Computed values

When InSbSSe2 (space group P3m1, No. 156) (uniaxial [11-20] strain of -0.5%) is calculated with HSE06+D3(BJ), the mean electron mass is 0.17 m_e.
We ran r²SCAN on ZnMg2BN3 (space group P63/mmc, No. 194) ((0001) plane strained biaxially by -0.75%) and found that its mean electron mass is 0.25 m_e.
When LaNbO4 (lanthanum niobate) (space group I41/amd, No. 141) (at the lattice parameters of LuNbO4) is calculated with PBEsol, the mean electron mass is 1.03 m_e.
When C6H8O4 (space group P1, No. 1) (at p = 2 GPa) is calculated with r2SCAN+D3(BJ) (remark: doubtful), the mean electron mass is 2.56 m_e.
When AgHF2 (silver bifluoride) (space group P63/mmc, No. 194) ((0001) plane strained biaxially by +0.8%) is calculated with r²SCAN, the mean electron mass is 0.57 m_e.
When C8O4S2 (space group Pnnm, No. 58) is calculated with HLE17 (remark: doubtful), the mean electron mass is 3.86 m_e.
When HfCdN2 (space group I41/amd, No. 141) (at the lattice parameters of ZnHfN2) is calculated with TM, the mean electron mass is 0.50 m_e.
We ran LDA on Zn6SSe2Te3 (space group Aem2, No. 39) and found that its mean electron mass is 0.08 m_e.